Computed values

r²SCAN gives TiVAl (space group P63/mmc) a states at the Fermi level per eV per atom of its element (Ti 3d) of 0.61, a states at the Fermi level per eV per atom of its element (V 3d) of 0.44 and a states at the Fermi level per eV per atom of its element (Al 3p) of 0.070.